First-principles data

When free-standing monolayer 2H-MoS2 with Cl replacing S next to a vacancy of S in the opposite S plane is calculated with HSE (remark: a lower bound, as the guest's own compounds aren't counted; not checked against measurements), the neutral defect formation energy (Mo-rich, Cl from Cl2 gas) is 0.64 eV and the neutral defect formation energy (S-rich, Cl from Cl2 gas) is 3.57 eV.
We ran HSE on free-standing 2H-WSe2 monolayer with Mn at the Se site (remark: a hybrid suits the metal reservoir poorly; not checked against measurements) and found that its formation energy when neutral (from α-Mn and solid Se) is 2.69 eV.
We ran HSE on free-standing 2H-WS2 monolayer with Ru at the S site (remark: a hybrid suits the metal reservoir poorly; a lower bound, as the guest's own compounds aren't counted; not checked against measurements) and found that its formation energy of the neutral defect (W-rich, Ru from hcp Ru) is 2.96 eV and its formation energy of the neutral defect (S-rich, Ru from hcp Ru) is 4.33 eV.